Simulation summary

We ran r2SCAN on HSE06 geometries on beryllium replacing silicon in 4H-SiC (space group P6₃mc) (4H polytype, charge -1, spin 1/2, on the hexagonal site of Si, about Cs symmetry, nucleus: C with 3 Si at 1.85 to 1.86 Å, with the most spin) (remark: in a test radical the isotropic part was over 25% off the all-electron value) and found that its isotropic HFCC for ¹³C is 111 MHz and its ¹³C anisotropic hyperfine parameter b (A∥ = a + 2b) is 52.2 MHz.

We ran DD-PBE0 on HSE06 geometries on the hydrogen–magnesium complex (Hᵢ–Mg_C) in C (space group Fd3̄m) (charge +1, spin 1, about C3v symmetry, nucleus: C with 1 H at 1.01 Å and 3 C at 1.51 Å, 2.94 Å from the atom with the most spin) and found that its isotropic HFCC for ¹³C is -7.26 MHz, its ¹³C anisotropic hyperfine parameter b (A∥ = a + 2b) is -0.39 MHz and its spin density integrated over the atom's Voronoi cell is -0.003 electrons.

We ran PBEsol on HSE06 geometries on C on O's site next to Sn on Hf's site in monoclinic HfO2 (space group P21/c) (charge -1, spin 1/2, on the O site with 4 Hf at a mean 2.20 Å, about C1 symmetry, nucleus: C with 1 Sn at 2.06 Å and 3 Hf at 2.24 to 2.31 Å, part of the defect and with the most spin) (remark: this charge is never the stable one) and found that its isotropic HFCC for ¹³C is 38.4 MHz, its ¹³C anisotropic hyperfine parameter b (A∥ = a + 2b) is 56.4 MHz and its spin density integrated over the atom's Voronoi cell is 0.672 electrons.